Computed values

* Sc6Pd2GaSn3 (I4mm): DFT-r2SCAN formation enthalpy -0.7 eV per atom
* Co3Cu4 (R-3m): optB88-vdW (remark: doubtful: it includes the strain energy of another functional's geometry) formation enthalpy 0.1 eV per atom
* Pd2Au7 (P-31m): rMS-RPBEl formation enthalpy -0.1 eV per atom
* La6IrTe2 (P-62m): DFT-PBEsol formation enthalpy -0.9 eV per atom
* Na2AgAuTe2 (P-6m2): DFT-HSE06 (remark: doubtful: it includes the strain energy of another functional's geometry) formation enthalpy -0.6 eV per atom
* vacancy-ordered double perovskite K2TiCl6 (Fm-3m): DFT (LDA) (remark: doubtful: it includes the strain energy of another functional's geometry) formation enthalpy -2.0 eV per atom [lab value: formation enthalpy = -1747 kJ/mol]
* CsScHgF6 (P312): DFT (LDA) (remark: doubtful: it includes the strain energy of another functional's geometry) formation enthalpy -3.0 eV per atom
* MgZnSnO4 (Imma): DFT-r2SCAN formation enthalpy -2.1 eV per atom
* antifluorite magnesium germanide (Fm-3m): DFT-HSE06 (remark: doubtful: it includes the strain energy of another functional's geometry) formation enthalpy -0.3 eV per atom [lab value: formation enthalpy = -115.2 kJ/mol (cubic, 298 K)]
* ordered Ba2.5Sr1.5CaZn (Imm2): DFT-PBEsol formation enthalpy 0.0 eV per atom
* ordered Lu2Sn0.5Ge0.5Te (I-4): OFR2 formation enthalpy -0.5 eV per atom
* Ga4Al2PSb5 (R3): PET-OMat-S (machine-learned potential) formation enthalpy -0.2 eV per atom